DFT results

formula  system  functional  remark  result
fluorinated m-ZrO₂(-111) at a coverage of 18.0 F atoms nm⁻²  surface Zr atom (bonded to 5 F and 4 O; 2.1 Å below the surface's top heavy atom; one of 3 alike)  PBEsol ΔSCF on r2SCAN+rVV10 geometries  its lab check passed, but had no case like this; the surface is metastable, as it has a lower form; its calibration, in a metal, may not carry over; less sure for a transition metal in a compound  core-level Zr 3d5/2 binding energy (from the vacuum level, calibrated to one measured line) 189.78 eV
B3 AlP  Sb_Al defect, charge state +2, free-carrier scattering neglected, defect concentration 1 × 10²⁰ cm⁻³  r2SCAN + T-matrix and Boltzmann transport  this method missed its lab check on dopants that give free carriers; the defect's scattering is probably a little low  mean phonon-defect scattering rate from the force-constant change alone (1 THz) 0.021 ns⁻¹; mean phonon-defect scattering rate from the force-constant change alone (1.5 THz) 0.15 ns⁻¹; mean phonon-defect scattering rate from the force-constant change alone (2 THz) 0.54 ns⁻¹; mean phonon-defect scattering rate from the force-constant change alone (3 THz) 4.0 ns⁻¹; mean phonon-defect scattering rate from the force-constant change alone (4 THz) 26 ns⁻¹; mean phonon-defect scattering rate from the force-constant change alone (6 THz) 17 ns⁻¹
gas-phase reaction SnH3Br → SnH2Br + H  -  a collision-limit estimate on ωB97M(2)//PBE0-D3(BJ)  not checked against measurements  log10 of an upper bound on the high-pressure rate constant in s⁻¹ (200 °C) -17.2; log10 of an upper bound on the high-pressure rate constant in s⁻¹ (300 °C) -11.2; log10 of an upper bound on the high-pressure rate constant in s⁻¹ (400 °C) -7.0
wurtzite Al₀.₇₅Sc₀.₂₅N alloyed with Ga at 8.33% of the cation sites  (0001) film, -1% epitaxial strain, one Al₃₂Sc₁₂Ga₄N₄₈ SQS supercell, single-domain state  r²SCAN  not checked against measurements  elastic constant C11 339 GPa; elastic constant C12 154 GPa; elastic constant C13 128 GPa; elastic constant C33 282 GPa; elastic constant C44 97 GPa
non-crystalline SiO₂ with 4.1 surface OH groups per square nanometer  H2O adsorbed on a full inhibitor layer of pivalic acid (bound by tBuCOOH + OH* → C5H9O2* + H2O; 2.8 per nm²), A = 1.45 nm² per cell  optB88-vdW//r2SCAN+rVV10  r2SCAN+rVV10 missed its lab check on layers' densities and losses; one patch of a glass that a learned potential made; the slab has a lower form  molecular adsorption energy (negative if bound) -0.56 eV
amorphous In-Ga-Zn-O (In:Ga:Zn = 2:3:1)  Ga atom (bonded to 4 O; 3.84 Å from the defect) at an O vacancy holding one H (charge -1; as H on metal; the missing O was bonded to 2 In, 1 Ga and 1 Zn; nearest metals In at 1.5 Å, In at 1.8 Å, In at 2.6 Å, In at 2.8 Å and Ga at 3.4 Å)  r²SCAN  not checked against measurements; a learned potential made the glass; metals trap two of the electrons, and in HSE06 such forms are almost never as stable as charge +1; without the cell's charged background, about 0.2 eV higher per unit of positive charge; with the core hole its sign may differ  initial-state Ga 1s binding-energy shift (relative to its element's mean in the defect-free film) 0.15 eV; initial-state Ga 1s binding-energy shift (relative to the same atom without the defect) 0.17 eV
BSG oxide with a 4:15 B-to-Si atomic ratio (simulation cell Si₃₀B₈O₇₂)  reaction B-O + NH3 → B-NH2 + H-O of one molecule with one B-O bond, at a representative 1.36 Å B–O bond, attacked B coordinated by 3 O, leaving O by 1 B and 1 Si, B–O–Si angle 145°  r2SCAN on r2SCAN+rVV10 geometries  barely checked against measurements; the glass is a bond-switching model; probably about 0.2 eV too low, to judge by coupled cluster on molecules  transition-state energy (relative to the free gas and the empty glass) 1.01 eV
the gas-phase dissociative ionization e⁻ + InMe(OH) → InMe⁺ + OH + 2 e⁻  -  r2SCAN-D4//ωB97X-D3(BJ)  not checked against measurements  thermochemical threshold energy at 0 K 9.84 eV
H interstitial in an electrode/dielectric/electrode stack of (010)-oriented monoclinic HfO₂ between W(110)  3.8 Å into the electrode, measured from interface 1, 9.4×10¹³/cm²  GGA-PBEsol  one site in one model; only its sign was checked against measurements  shift of the electron barrier (positive if the effective work function rises) -0.02 eV
a Si vacancy near the interface of HfO2 on Si(001)  1.7 Å into the Si from interface 1, the upper (001) face of Si against HfO2, at a site bonded to 4 Si  TASK  one site in one model; one charge is only metastable; includes a wider rearrangement of the stack; not converged with the cell's size; the same calculation in HSE06 missed its lab check  transition level above valence band of Si (+2/+1) -0.22 eV; transition level above valence band of Si (+1/0) 1.17 eV
interstitial H at the (101) twin boundary in MnP-type NiSi  one solute atom per 1.01 nm²  RPBE  not checked against measurements  segregation energy from an interstitial site in bulk NiSi (negative if bound) (most stable site) -0.68 eV
amorphous MgSiO3  reaction Mg-O + H2O → Mg-OH + H-O of one molecule with one Mg-O bond, at one 1.91 Å bond picked for a low transition state, with the attacked Mg bonded to 5 O, and the leaving O to 1 Si and 2 Mg at angles of 88° and 170° to the bond, with the molecule beside it, before it reacts  r2SCAN+rVV10  a learned potential made the glass; other bonds change too  Bader charge of the attacked Mg 1.72 e; Bader charge of the leaving O -1.63 e; Bader charge of the molecule's O -1.36 e; Bader charge of the transferred H 0.66 e
amorphous InGaZnO4 of low density (5.53 g/cm³)  In atom (bonded to 6 O at 2.15 to 2.32 Å), defect-free, quenched sample 4  LAK on r2SCAN geometries  such values missed their lab check, which had only other elements; a learned potential made the glass  quadrupole coupling C_Q of ¹¹⁵In 118 MHz
the gas-phase reaction ScCl3(SMe2) → ScCl3 + Me2S  -  a collision-limit estimate on r2SCAN-D4//PBE0-D3(BJ)  not checked against measurements  log10 of an upper bound on the high-pressure rate constant in s⁻¹ (200 °C) 3.5; log10 of an upper bound on the high-pressure rate constant in s⁻¹ (300 °C) 6.0; log10 of an upper bound on the high-pressure rate constant in s⁻¹ (400 °C) 7.7
W(110) (clean surface)  C atom (in C5H5; bonded to H and 2 C, and to 2 W of the surface) of the adsorbed product of the step RuCp2 → Ru(C5H5)* + C5H5*, adsorbate coverage of 0.88 per nm²  r2SCAN on r2SCAN+rVV10 geometries  the product may have lower forms  Bader charge of C (ground state) -0.31 e; Bader charge of C (with the core hole, counting its charge) -1.22 e; adsorbate's gain of Bader electrons with the core hole (which overstates the charge transfer) 0.85
gaseous CH2CHCHCCH2  10 Pa diluted in 100 Pa N₂  unimolecular rate theory on ωB97M(2)//PBE0-D3(BJ)  the same calculation in ωB97M-V missed its lab check on main-group rates; faster routes may be missing  log10 of an upper bound on the total one-step unimolecular decomposition rate in s⁻¹ (100 °C) -32.1; log10 of an upper bound on the total one-step unimolecular decomposition rate in s⁻¹ (200 °C) -21.7; log10 of an upper bound on the total one-step unimolecular decomposition rate in s⁻¹ (300 °C) -14.9; log10 of an upper bound on the total one-step unimolecular decomposition rate in s⁻¹ (400 °C) -10.1; temperature at which an upper bound on the total one-step unimolecular decomposition rate reaches 0.01 s⁻¹ 680 °C
aqueous cleavage of the Si-O bond of Si(OSiH3)2(SiH3)-OSiH3 (a cluster model of silicon's native oxide) by water (helped by H3PO4)  3 additional explicit water molecules, 1 M etchant, direct pathway without adduct formation  r2SCAN-D4/SMD//B3LYP-D4  this method missed its lab check  Gibbs energy barrier at 25 °C (largest rise from the reactants or any minimum reached first) 91.2 kJ/mol; log10 of the Eyring rate per bond in s⁻¹ (25 °C, 1 mol/L of etchant) -3.2
the gas-phase reaction CH3CH(CH3)NCH2 → CH3CHNCH2 + CH3  -  PBE0-D3(BJ)  not checked against measurements  reaction enthalpy at 298 K 296.1 kJ/mol; reaction entropy at 298 K and 1 bar 174 J/(mol K)
isolated neutral Rh–Hf diatomic system  pair potential normalized to the Coulomb repulsion of the bare nuclei, lowest electronic state obtained  scalar-relativistic r2SCAN  not checked against measurements; lacks spin-orbit coupling, which matters here  screening function (1.1 Å apart) 0.00300; screening function (1.2 Å apart) 0.00193; screening function (1.3 Å apart) 0.00121; screening function (1.4 Å apart) 0.000707; screening function (1.5 Å apart) 0.000364; screening function (1.6 Å apart) 0.000132
solid In(iPr-guan)3  molecular crystal in the P-1 structure, primitive cell of 2 formula units  rev-vdW-DF2  this method missed its lab check on differences between like compounds; probably too high, as the crystal has no thermal expansion or disorder  sublimation entropy at 298 K and 1 bar 255 J/(mol K)
unmodified molybdenum (110)  ordered monolayer of the phosphonic acid C12H24F3O3P (R-PO(OH)2 → RPO3H* + ½ H2, R = 12,12,12-trifluorododecyl)  rev-vdW-DF2  this kind of calculation missed its lab check  packing density with the lowest energy per molecule (out of 3.58, 4.09 and 4.77) 4.77 molecules/nm²
the reaction CH3CH* → CH3C* + H* on Si-terminated TaSi2(10-12)  -  harmonic transition-state theory on optB88-vdW//rev-vdW-DF2  the same calculation in rev-vdW-DF2 missed its lab check on barriers  log10 of the forward rate constant in s⁻¹ (200 °C) 8.8; log10 of the forward rate constant in s⁻¹ (300 °C) 9.6; log10 of the forward rate constant in s⁻¹ (400 °C) 10.1; log10 of the backward rate constant in s⁻¹ (300 °C, per site at unit coverages) 7.2
(0001) face of β-Si₃N₄ (6.0 NH₂ + 6.0 NH per nm²) after adsorption of 4.0 HCl per nm²  surface area of 1.50 nm² per cell  HSE06//r2SCAN+rVV10  -  highest occupied level of the slab's upper half (relative to vacuum) -6.89 eV; lowest unoccupied level of the slab's upper half (relative to vacuum) -1.09 eV
reaction Rh(acac)3(g) + 69/2 H2O2(g) → Rh(s) + 15 CO2(g) + 45 H2O(g)  acac: acetylacetonate  r2SCAN+rVV10//rev-vdW-DF2  this method missed its lab check, putting depositions too far uphill  electronic reaction energy -109.02 eV; reaction free energy with each gas at 1 bar (200 °C) -125.95 eV; reaction free energy with each gas at 1 bar (300 °C) -129.27 eV; reaction free energy with each gas at 1 bar (400 °C) -132.52 eV